Simulation summary

We ran the study of doping limits (r2SCAN+rVV10, against HSE06's band edges) on Ta3O6N [Cm] and found that its p-type pinning energy relative to the VBM is 3.22 eV.
We ran the study of doping limits (r2SCAN, against HSE06's band edges) on BeTe4Zn3 [#121] and found that its p-type pinning energy relative to the VBM is -0.64 eV and its n-type doping limit below the conduction band minimum is 0.94 eV.